Calculations on a Cl atom (in Cl5Si2; bonded to Si, and to Al of the surface; Cl-Si 2.20 Å, Cl-surface Al 2.51 Å; one of 2 alike) of reacted Si2Cl6 (split into Cl5Si2 (on Al and O) and Cl (on Al)) on clean (0001)-oriented α-Al2O3 surface (coverage 0.73 per nm²) with r2SCAN+rVV10 (remark: other products may be lower) yield a height z (z = 0 at the top heavy atom of the adsorbate-free surface) of 2.5 Å.
With r2SCAN-D4/SMD//B3LYP-D4, we obtain for the aqueous cleavage of the Si-C bond of SiF3-CH3 (a cluster model of a low-k organosilicate) by water (helped by ethylenediamine) (3 further explicit waters, etchant at 1 mol/L, associative path) (remark: this method missed its lab check) a free energy of the pre-reaction complex with respect to the isolated reactants at 25 °C of 29.3 kJ mol⁻¹, a ΔG for forming the first intermediate, an adduct, from the separate reactants at 25 °C of -25.1 kJ mol⁻¹, a Gibbs free energy of TS2 (Si–O bond formation with H transfer) relative to the separated reactants at 25 °C of 14.9 kJ mol⁻¹, a relative free energy at 25 °C of the adduct formed as the second intermediate, with the sum of the isolated reactants set to zero of 14.3 kJ mol⁻¹, a Gibbs energy of the third transition state relative to the separated reactants (Si-C breaks and H transfer, 25 °C) of 99.6 kJ/mol and a G_rel of the product complex (25 °C, reference: infinitely separated reactants) of -124.9 kJ mol⁻¹.
Calculations on the gas-phase reaction MoOCl4 + HOSiH2OSiH2OH → Mo(OSiH2OSiH2OH)(OH)Cl4 (second reactant: a molecular model of a pair of neighbouring silanols; surface modeled: silica) with ωB97X-D3(BJ) yield a partial charge on the product's molybdenum atom (Hirshfeld scheme) of 0.85 e.
Calculations on Cd on Si's site in alpha-quartz SiO2 [P3221] (in its lowest form at each charge) with DD-r2SCAN (remark: a doubtful state; depends on the cell's size; not checked against measurements) yield a relaxation volume in charge state 0 of -2.4 Å3, a dE_f/dε for biaxial strain in the (001) plane, tension positive, q = 0 of 61 meV/%, a rate of change of the formation energy with uniaxial-stress tensile strain along [100], q = 0, lowest value over orientations of -81 meV/% and a strain derivative of the defect formation energy for uniaxial stress along [100] (tensile strain positive), charge state 0, maximum over defect orientations of 176 meV/%.
With HISS, we obtain for a vacancy of Si in β-Si3N4 [P63/m] (net spin 2 μB at charge 0 and 1 μB at charge -1) (remark: such values missed their lab check) a Franck–Condon energy E_FC in final charge state 0, from the ground-state geometry of initial charge state -1 of 0.96 eV, a Huang–Rhys factor for lattice relaxation after the charge-state change -1 → 0, evaluated in charge state 0 of 11, an effective harmonic phonon energy of the q = 0 potential energy curve in the 0/-1 configuration coordinate diagram of 77 meV, a Franck–Condon energy E_FC in final charge state -1, from the ground-state geometry of initial charge state 0 of 0.99 eV, a Huang–Rhys factor for lattice relaxation after the charge-state change 0 → -1, evaluated in charge state -1 of 11 and an effective harmonic phonon energy of the q = -1 potential energy curve in the 0/-1 configuration coordinate diagram of 84 meV.
Calculations on AlH2(CH3) adspecies on the Al termination of CuAl2(001) (theta phase) with optB88-vdW//rev-vdW-DF2 (remark: the same calculation in rev-vdW-DF2 missed its lab check on binding energies) yield a harmonic ΔG_ads at 200 °C, 10 Pa of -0.57 eV, a harmonic ΔG_ads at 300 °C, 10 Pa of -0.31 eV and a harmonic ΔG_ads at 400 °C, 10 Pa of -0.05 eV.
With HSE06 on r2SCAN geometries, we obtain for a Zn atom (bonded to 4 O; 3.53 Å from the defect) at an O vacancy (charge 0; the missing O was bonded to 2 Ga and 1 Zn; nearest metals Ga at 1.4 Å, Zn at 1.8 Å, Ga at 2.1 Å, Ga at 3.3 Å and Zn at 3.3 Å) in amorphous gallium zinc oxide with an atomic Ga:Zn ratio of 1:1 (remark: such values missed their lab check; a learned potential made the glass) a ⁶⁷Zn NMR quadrupolar coupling parameter C_Q of -25.3 MHz.
With r2SCAN, we obtain for a Zn atom (bonded to 4 O; 2.79 Å from the defect) at interstitial H (charge -1; as H on metal; nearest metals Zn at 1.7 Å, In at 1.9 Å, Zn at 2.8 Å, Zn at 2.9 Å and Zn at 3.2 Å) in amorphous In-Ga-Zn-O (In:Ga:Zn = 1:3:6) (remark: not checked against measurements; a learned potential made the glass; usually not the lowest form at this charge; without the cell's charged background, about 0.2 eV higher per unit of positive charge; with the core hole its sign may differ) a Zn 1s binding energy shift without final-state effects, relative to the Zn average in the defect-free film of -0.27 eV and an initial-state zinc 1s core-electron binding energy minus that of the same atom without the defect of -0.05 eV.
With PBEsol, we obtain for polar orthorhombic (Pca21) Hf0.5Zr0.5O2 with Sc on 6.25% of the cation sites and compensating vacancies on 1.56% of the O sites ((001) film at +1% biaxial strain, one quasi-random Hf15Zr15Sc2O63 cell) (remark: not checked against measurements) a cell parameter a of 5.285 Å, a cell length b of 5.084 Å and a lattice parameter c of 5.035 Å.
With r2SCAN, we obtain for intermetallic ZrGa [I4_1/amd, tetragonal] (r2SCAN structure) an areal ballistic conductance for transport normal to the (001) plane of 0.219 ×10¹⁵ S/m², an areal ballistic conductance for transport normal to the (100) plane of 0.449 ×10¹⁵ S/m², an areal ballistic conductance for transport normal to the (110) plane of 0.424 ×10¹⁵ S/m², an areal ballistic conductance for transport normal to the (101) plane of 0.443 ×10¹⁵ S/m² and an areal ballistic conductance for transport normal to the (111) plane of 0.422 ×10¹⁵ S/m².
Calculations on a free pair of neutral potassium and yttrium atoms (lowest electronic state found, relative to the separate atoms) with scalar-relativistic MP2 (remark: not checked against measurements) yield a pair interaction energy at an interatomic distance of 1.5 Å of 24.03 eV, a pair interaction energy at an interatomic distance of 1.6 Å of 17.27 eV, a pair interaction energy at an interatomic distance of 1.8 Å of 9.069 eV, a pair interaction energy at an interatomic distance of 2 Å of 4.980 eV, a pair interaction energy at an interatomic distance of 2.2 Å of 2.982 eV and a pair interaction energy at an interatomic distance of 2.4 Å of 1.862 eV.
With B2GP-PLYP-D3(BJ)//ωB97X-D3(BJ), we obtain for the gas-phase dissociative electron attachment e⁻ + SH(NMe2) → SH + NMe2⁻ (remark: not checked against measurements) a thermochemical reaction threshold ΔE(0 K) of 1.99 eV.